## Au7Pd2Mg2 in Immm
r²SCAN results
unscreened Drude plasma energy: 5.21 eV
minimum unscreened ħω_p over polarizations: 4.61 eV
−ε1/ε2 at 633 nm: 0.50
opaque-surface solar absorptance α_sol: 35 %
VLT (10 nm film): 31 %
spectral extent of optical hyperbolicity: 0.00 eV